First-principles data

pristine (0001) facet of β-phase Si3N4, surface N atom (bonded to 2 Si, and to Si of the adsorbate; 0.2 Å below the adsorbate-free surface's top heavy atom) beside reacted SiF4 (split into F3Si (on N and Si) and F (on Si)), coverage 0.67 per nm² / r²SCAN ΔSCF on r²SCAN+rVV10 geometries (remark: its lab check passed, but had no case like this; the surface is metastable, as it has a lower form; other products may be lower) / E_B(N 1s) (adsorbate-free surface E_vac = 0, calibrated to one experimental line) 404.18 eV / N 1s relative binding energy (substrate line set to zero) 1.55 eV / ΔBE_initial(N 1s) vs. substrate peak 1.16 eV / N 1s core-level shift from the substrate line (final-state part only) 0.39 eV
α-cristobalite SiO2 (101) with silanol number α_OH = 4.9 nm⁻² (single silanols), N atom (in C8H20HfN2; bonded to 2 C and Hf; one of 2 alike) of the adsorbed product of the step O-Hf(NEt2)3* + H → O-Hf(NEt2)2* + HNEt2 (earlier: Hf(NEt2)4 binds at O-H and loses NEt2 as HNEt2), coverage 0.61 per nm² / r²SCAN ΔSCF on r²SCAN+rVV10 geometries (remark: its lab check passed, but had no case like this; the product may have lower forms) / E_B(N 1s) (adsorbate-free surface E_vac = 0, calibrated to one experimental line) 402.55 eV
GaN(10-10) with coadsorbed NH2 and H, one on each first-layer Ga and N atom, respectively, surface N atom (bonded to 2 H and Ga, and to Mo of the adsorbate; donating an H bond to N; level with the adsorbate-free surface's top heavy atom) beside intact adsorbed MoO2Cl2, coverage 1.01 per nm² / HSE06 ΔSCF on r²SCAN+rVV10 geometries (remark: its lab check passed, but had no case like this) / E_B(N 1s) (adsorbate-free surface E_vac = 0, calibrated to one experimental line) 402.84 eV / N 1s relative binding energy (substrate line set to zero) 1.66 eV
bare wurtzite ZnO(10-10), N atom (in C6H18N3Sn; bonded to 2 C and Sn) of the adsorbed product of the step Sn(NMe2)4 → Sn(NMe2)3* + NMe2*, coverage 0.75 per nm² / r²SCAN ΔSCF on r²SCAN+rVV10 geometries (remark: its lab check passed, but had no case like this; the product may have lower forms) / E_B(N 1s) (adsorbate-free surface E_vac = 0, calibrated to one experimental line) 403.40 eV
pristine Cu2O (111) facet, N atom (in C6H16NSi; bonded to 2 C and Si, and to Cu of the surface) of reacted SiH3(NiPr2) (split into C6H16NSi (on Cu and O) and H (on Cu)), coverage 0.81 per nm² / HSE06 ΔSCF on r²SCAN+rVV10 geometries (remark: its lab check passed, but had no case like this; another termination may be more stable; the surface is metastable, as it has a lower form; includes a rearrangement of the slab; other products may be lower) / E_B(N 1s) (adsorbate-free surface E_vac = 0, calibrated to one experimental line) 404.69 eV
pristine W(110), N atom (bonded to 3 C, and to W of the surface) of intact adsorbed NEt3, coverage 0.88 per nm² / PBEsol ΔSCF on r²SCAN+rVV10 geometries (remark: its lab check passed, but had no case like this) / N 1s binding energy (referenced to the Fermi level, calibrated to one measured line) 400.16 eV
bare Pt(111), N atom (in H3N2; bonded to H and N, and to 2 Pt of the surface) of the adsorbed product of the step N2H4 → NHNH2* + H* (N2H4 dissociates at a bond to H), coverage 0.94 per nm² / RPBE ΔSCF on r²SCAN+rVV10 geometries (remark: the program warned about the relaxation's electronic state; the product may have lower forms) / N 1s binding energy (referenced to the Fermi level, calibrated to one measured line) 399.56 eV
monoclinic HfO2(010) between TiN(001) electrodes, N atom (bonded to 6 Ti at 2.08 to 2.23 Å; 3.0 Å from the defect's centre; 2.1 Å into the electrode from the electrode's other outer plane) at O on N's site (4.2 Å into the electrode from the electrode's outer plane) in a stack / LAK ΔSCF on r²SCAN geometries (remark: atoms' shifts narrowly missed their lab check; one small model of the interface; the stack has a lower, rebuilt form) / N 1s BE (vs. E_F, calibrated to one measured line) 397.09 eV / N 1s core-level shift relative to the mean binding energy inside the defect-free electrode 0.12 eV
AlN(10-10) with coadsorbed NH2 and H, one on each first-layer Al and N atom, respectively, surface N atom (bonded to 2 H and Al, and to Sn of the adsorbate; donating an H bond to N; level with the adsorbate-free surface's top heavy atom) beside the adsorbed product of the step N-H* + Sn(NMe2)4 → N-Sn(NMe2)3* + HNMe2, coverage 1.08 per nm² / r²SCAN ΔSCF on r²SCAN+rVV10 geometries (remark: its lab check passed, but had no case like this; the product may have lower forms) / E_B(N 1s) (adsorbate-free surface E_vac = 0, calibrated to one experimental line) 402.11 eV / N 1s relative binding energy (substrate line set to zero) 1.24 eV / ΔBE_initial(N 1s) vs. substrate peak 0.60 eV / N 1s core-level shift from the substrate line (final-state part only) 0.64 eV
bare 4H-SiC(11-20), N atom (bonded to 2 H and C, and to Si of the surface) of intact adsorbed aniline, coverage 0.93 per nm² / PBEsol ΔSCF on r²SCAN+rVV10 geometries / E_B(N 1s) (adsorbate-free surface E_vac = 0, calibrated to one experimental line) 405.72 eV
(2×2) phase of fcc-site O on Ir(111) at 1/4 ML coverage, N atom (in C4H12N2Si; bonded to 2 C and Si, and to Ir of the surface) of reacted SiH2(NMe2)2 (split into C4H12N2Si (on Ir and O), H (on O) and H (on Ir)), coverage 0.98 per nm² / RPBE ΔSCF on r²SCAN+rVV10 geometries (remark: its lab check passed, but had no case like this; other products may be lower) / N 1s binding energy (referenced to the Fermi level, calibrated to one measured line) 398.89 eV
ZrO2(-111) (monoclinic, hydroxylated, bridging OH at 4.5 nm⁻²), N atom (bonded to H and 2 C, and to Zr of the surface) of intact adsorbed HNMe2, coverage 0.75 per nm² / PBEsol ΔSCF on r²SCAN+rVV10 geometries (remark: its lab check passed, but had no case like this) / E_B(N 1s) (adsorbate-free surface E_vac = 0, calibrated to one experimental line) 404.66 eV
pristine Pd(111), N atom (in NH2; bonded to 2 H, and to 2 Pd of the surface; one of 2 alike) of the adsorbed product of the step N2H4 → NH2* + NH2* (N2H4 dissociates at its N-N bond), coverage 0.95 per nm² / PBEsol ΔSCF on r²SCAN+rVV10 geometries (remark: the product may have lower forms) / N 1s binding energy (referenced to the Fermi level, calibrated to one measured line) 397.93 eV
pristine Al(111), N atom (bonded to 2 C and Si) of intact adsorbed SiMe2(NMe2)2, coverage 0.91 per nm² / PBEsol ΔSCF on r²SCAN+rVV10 geometries (remark: its lab check passed, but had no case like this; the hole is probably overscreened in this small cell; a charge-transfer final state, so the main line may lie higher) / N 1s binding energy (referenced to the Fermi level, calibrated to one measured line) 400.29 eV
hydroxylated hexagonal La2O3(0001), with 10.0 OH per nm², N atom (in C6H18N3Ti; bonded to 2 C and Ti; accepting an H bond from O; one of 3 alike) of the adsorbed product of the step O-H* + Ti(NMe2)4 → O-Ti(NMe2)3* + HNMe2, coverage 0.83 per nm² / r²SCAN ΔSCF on r²SCAN+rVV10 geometries (remark: its lab check passed, but had no case like this; one of several forms of this termination; the surface is metastable, as it has a lower form; the product may have lower forms; a little less sure, as it converged slowly) / E_B(N 1s) (adsorbate-free surface E_vac = 0, calibrated to one experimental line) 401.26 eV
amorphous HfO2 with a surface OH density of 6.7 nm⁻², N atom (bonded to 2 C and Al, and to Hf of the surface) of intact adsorbed Al(NMe2)3, coverage 0.84 per nm² / r²SCAN ΔSCF on r²SCAN+rVV10 geometries (remark: its lab check passed, but had no case like this; one small patch, and a learned potential made the glass; at best metastable, as a reacted form is lower) / E_B(N 1s) (adsorbate-free surface E_vac = 0, calibrated to one experimental line) 402.87 eV